Simulation summary

PBE+D3(BJ) gives the wurtzite ZnSe(11-20) surface (P63mc) (thickness t = 11.9 Å) an E_surf of 0.6 J/m2. In the lab, ZnSe (F-43m) shows a surface energy of 0.6 J/m² ((110) face, fracture energy, fracture experiments). DFT-PBEsol predicts that the PbCd(11-20) surface (R-3m) (thickness t = 8.5 Å) has an E_surf of 0.5 J/m2. AM05 predicts that the HfN(10-10) surface (P63/mmc) (thickness t = 5.5 Å) (remark: doubtful: it includes the strain energy of another functional's geometry) has an E_surf of 2.3 J/m2. PET-MAD-S 1.6 (machine-learned potential) gives the rock-salt ZnO(110) surface (thickness t = 7.5 Å) an E_surf of 1.8 J/m2. DFT-PBE gives the (100) surface of NbMo (Cmmm) (11.3 Å film) an E_surf of 3.1 J/m2. DFT-PBEsol predicts that the NbZrHfN3(110) surface (I4mm) (thickness t = 8.9 Å) has an E_surf of 1.6 J/m2. revPBE gives the hexagonal La2O3(0001) surface (P-3m1) (thickness t = 12.4 Å) (remark: doubtful: it includes the strain energy of another functional's geometry) an E_surf of 0.6 J/m2. PET-OMAD-S (machine-learned potential) gives the CuIr(11-20) surface (R-3m) (thickness t = 8.0 Å) an E_surf of 2.6 J/m2. PET-MAD-S 1.6+D3(BJ) (machine-learned potential) predicts that the Al2InBP4(11-20) surface (P3m1) (thickness t = 5.6 Å) has an E_surf of 0.8 J/m2. DFT (LDA) predicts that the ScKO2(11-20) surface (R-3m) (thickness t = 7.9 Å) has an E_surf of 1.3 J/m2. MACE-MPA-0 (machine-learned potential) predicts that the ZrCaSi2(010) surface (Amm2) (thickness t = 6.1 Å) has an E_surf of 1.4 J/m2. DFT-PBEsol predicts that the (0001) surface of Ni3Sn (P63/mmc) (6.3 Å film) has an E_surf of 1.7 J/m2.